Simulation summary

Crystal; Symmetry; Functional; Computed band gap [eV]
Ba2PtCuSb2; No. 187; HSEsol; 0.0